Calculated properties

According to RPBE, the (010) surface of Zn8FeGa3O9N3 in P1 (remark: on the FeGaON side of (010), O next to Ga, H to N) has a barrier to splitting adsorbed H2O in RPBE of 0.09 eV, a transition-state energy for splitting H2O in RPBE of -0.46 eV and an energy of H2O's fragments side by side in RPBE of -1.00 eV.
At the RPBE level, the CuZn2AlS4 (101) surface in I-42m (remark: on (101), O next to Cu and Zn, H to S) shows a barrier to splitting adsorbed H2O in RPBE of 0.47 eV, a transition-state energy for splitting H2O in RPBE of -0.16 eV and an energy of H2O's fragments side by side in RPBE of -0.27 eV.